Calculated properties

According to PET-MAD-S 1.6+D3(BJ) (machine-learned potential), GaBNP (#26) (-3.6% uniaxial strain along [100], other dimensions held) has a strain energy per atom of 15.92 meV per atom and a tension-positive uniaxial stress of -12.53 GPa.
At the DFT (PBEsol) level, In3GaAl2N6 (#156) (+2.4% biaxial strain in the (0001) plane, other dimensions held) shows a strain energy per atom of 16.32 meV per atom and an average in-plane stress (σxx + σyy)/2 (tensile > 0) of 7.925 GPa.
According to DFT (r2SCAN), In3AlAs2Sb2 (#35) (+1% uniaxial strain along [010], other dimensions held) has a strain energy per atom of 0.904 meV per atom and a tension-positive uniaxial stress of 0.950 GPa.
According to DFT (r2SCAN), reidite (zirconium(IV) silicate) (+1.6% biaxial strain in the (001) plane) has a strain energy per atom of 7.615 meV per atom and an average in-plane stress (σxx + σyy)/2 (tensile > 0) of 7.574 GPa.